DFT results

1. Mo4N3H (P63/mmc), (20-23) surface: GGA-PBEsol γ_surf 2.5 J m-2
2. Li8InGa7Te16 (P-4): r2SCAN+rVV10 atomic volume 30 Å³ per atom
3. Zr2InN MAX phase: r²SCAN crystallographic density D_x 7.40 g cm⁻³, energy above the lowest-energy combination of other phases -18 meV atom⁻¹, cohesive energy (E_coh) 5.87 eV/atom, density of states at the Fermi level 0.40 per eV per atom; vs observed: density 7.53 g/cm³ (theoretical density from lattice parameters)
4. ordered Cd0.5Zn0.5Se (P-4m2): r²SCAN atomic volume 26 Å³ per atom